AlGaAu (P4mm) was studied in PBEsol, where its DOS within ~0.2 eV of EF equals 0.276 states/eV per atom, its average Fermi velocity equals 9.196 10⁵ m/s, its VRH shear modulus G equals 27.57 GPa, its Hill Young's modulus EH equals 75.42 GPa, its stiffness matrix element C11 equals 108.4 GPa and its stiffness matrix element C12 equals 78.68 GPa.